r²SCAN predicts that Mo5Si2 (space group P-1) has a formation energy per atom of -0.28 eV per atom.
r²SCAN predicts that CuGa2Si2 (space group P-3m1) has a formation energy per atom of 0.08 eV per atom.
r2SCAN+rVV10 predicts that Ge2SeS (space group P21/m) has a formation energy per atom of -0.22 eV per atom.
Measurements on Cr2Se3 (γ) find a formation enthalpy of -246.7 kJ/mol (298.15 K, from Gibbs energy at 453 K and calorimetric entropies, electrochemical cell). r²SCAN gives Cr2Se3 (space group P-31c) a formation energy per atom of -0.84 eV per atom.